First-principles data

Formula; Space group; System; Method; Remark; Bond length C-N (the shortest at the defect) [Å]; Net spin moment [μB]
beta-Si3N4; P6_3/m; carbon-magnesium pair (C(Si)–Mg(Si)), defect charge 0, C1 point symmetry; DFT-r2SCAN; further local modes may be missing; 1.316; 0